Calculated properties

Ta4C2N in R-3m, (11-20) surface, 6.2 Å film
functional: PBEsol
vacuum work function: 3.9 eV

FeCo3Ni3 in P63/m, (10-10) surface, 11.3 Å film
functional: r2SCAN
vacuum work function: 4.5 eV

YMnFeGe2 in I-4m2, (100) surface, 5.8 Å film
functional: r2SCAN
surface formation energy: 1.6 J m-2

CuSn2As3 in Cc, monoclinic, (010) facet, d_slab = 12.4 Å
functional: r2SCAN
surface formation energy: 0.7 J m-2